Simulation summary

TiN electrode on a bilayer dielectric of 1.2-nm-thick HfO2 and 0.4-nm-thick SiO2 with 2 carbon and 1 nitrogen atoms in the oxygen plane | drift-diffusion with the PBEsol barrier (HSE06 oxide band edges) | VGS(th): 0.285 V | number of channel carriers per unit area: 9.86 10¹²/cm²
TiC gate on 3 nm HfO2 over a 0.7 nm SiO2 interlayer (3 O-plane and 4 contact-plane sites vacant, 2 O incorporated in the second plane) | drift-diffusion with the PBEsol/HSE06 barrier | VGS(th): 0.487 V | number of channel carriers per unit area: 2.36 10¹²/cm²
HfN on 2.1 nm HfO2 and 0.5 nm SiO2, oxygen plane with 3 N | LDA | VGS(th): -0.433 V | log10(JG): -0.876 A/cm² | number of channel carriers per unit area: 21.2 10¹²/cm² | metal gate EWF: 3.77 eV | interfacial work of separation: 8.94 J/m^2
WC/HfO2/SiO2 (t_HfO2 = 2.6 nm, t_SiO2 = 0.7 nm, contact plane with 2 Re) | PBE | VGS(th): 0.149 V | log10(JG): -6.76 A/cm² | number of channel carriers per unit area: 7.43 10¹²/cm² | metal gate EWF: 4.37 eV | interfacial work of separation: 2.11 J/m^2